* Fr2Li2HfTe4 (C222): r²SCAN+rVV10 hole mass (along b) 0.68 m_e, hole mass (along c) 0.78 m_e, hole mass (along a) 1.1 m_e
* Cu2HfS3 (P21/m): r²SCAN+rVV10 hole mass (along b) 0.41 m_e, hole mass (at 3° from c) 43 m_e
* RbNbF6 (R-3): r2SCAN hole mass (in the ab plane) 22 m_e, hole mass (along c) 38 m_e
* SrB2S3O13 (Pnma): r2SCAN hole mass (along c) 3.7 m_e, hole mass (along b) 11 m_e
* Ag2Cr2SiS6 (C2/m): r2SCAN hole mass (along b) 0.58 m_e, hole mass (at 6° from a) 2.2 m_e, hole mass (at 6° from the normal to the ab plane) 4.9 m_e
* β-Mg3As2 (P-3m1): r2SCAN hole mass (in the ab plane) 1.4 m_e, hole mass (along c) 0.13 m_e
* BaLuCuSe3 (Cmcm): r²SCAN+rVV10 hole mass (along a) 0.36 m_e, hole mass (along c) 1.1 m_e, hole mass (along b) 1.4 m_e
* LiScHfO4 (Imma): r2SCAN hole mass (along a) 2.1 m_e, hole mass (along c) 4.1 m_e, hole mass (along b) 5.9 m_e
* K3Ca(CO3)(PO4) (P21/m): r2SCAN hole mass (along b) 15 m_e, hole mass (at 9° from [10−1]) 19 m_e
* MgMn3TiO8 (P1): r²SCAN+U hole mass (at 2° from [011]) 1.3 m_e, hole mass (at 19° from the normal to the bc plane) 18 m_e
* GdS2Br2 (P-1): r²SCAN+rVV10 hole mass (at 25° from c) 21 m_e, hole mass (at 26° from the normal to the bc plane) 32 m_e, hole mass (at 25° from b) 44 m_e
* BeGa2I4 (Cm): r²SCAN+rVV10 hole mass (at 2° from a) 0.47 m_e, hole mass (along b) 0.98 m_e, hole mass (at 2° from the normal to the ab plane) 2.0 m_e
* Se2O2F2 (C2): r²SCAN+rVV10 hole mass (at 9° from a) 0.49 m_e, hole mass (along b) 1.1 m_e, hole mass (at 9° from the normal to the ab plane) 4.6 m_e
* BiCdCl (Cm): r²SCAN+rVV10 hole mass (at 15° from a) 0.26 m_e, hole mass (along b) 1.6 m_e, hole mass (at 15° from the normal to the ab plane) 2.8 m_e
* Ca3AlP3 (P21/c): r2SCAN hole mass (at 19° from a) 0.40 m_e, hole mass (along b) 1.2 m_e, hole mass (at 19° from the normal to the ab plane) 1.6 m_e
* C20H14F4N4O2 (P-1): r²SCAN+rVV10 hole mass (at 17° from [1−10]) 6.8 m_e, hole mass (at 15° from [11−1]) 20 m_e, hole mass (at 14° from [111]) 37 m_e
* K2Mo2O7 (C2/m): r2SCAN hole mass (along b) 12 m_e, hole mass (along c) 14 m_e, hole mass (normal to the bc plane) 41 m_e
* HfGeCl6 (P-31c): r²SCAN+rVV10 hole mass (in the ab plane) 3.4 m_e, hole mass (along c) 2.8 m_e
* Na2CuNbS4 (P-42m): r²SCAN+rVV10 hole mass (in the ab plane) 16 m_e, hole mass (along c) 1.5 m_e
* SrSn2Se4 (Pnma): r²SCAN+rVV10 hole mass (along a) 0.63 m_e, hole mass (along c) 1.3 m_e, hole mass (along b) 2.8 m_e
* Cs2PtTe2 (Immm): r²SCAN+rVV10 hole mass (along b) 0.70 m_e, hole mass (along a) 1.0 m_e, hole mass (along c) 2.2 m_e
* K2CoCr4O14·2H2O (P-1): r²SCAN+U hole mass (at 7° from the normal to the ac plane) 36 m_e
* K4Ag2AsP (Amm2): r²SCAN+rVV10 hole mass (along a) 2.4 m_e, hole mass (along c) 2.7 m_e, hole mass (along b) 4.6 m_e
* C18H20N4 (P-1): r²SCAN+rVV10 hole mass (at 3° from [110]) 1.8 m_e, hole mass (at 4° from the normal to the ab plane) 28 m_e